compound  symmetry  case  method  remark  result
Ge3Si3N8  C2  neutral Ge vacancy (site 1 of 2), 28-atom cell  AM05  -  net magnetic moment of the simulation cell (spin only) 4 μ_B; max. atomic spin moment m$_{s}$ 0.439 μ_B
Ga3AlN4  Cm  (010) surface, 4.7 Å film  LDA  doubtful: it includes the strain energy of another functional's geometry  E$_{surf}$ 2.25 J/m²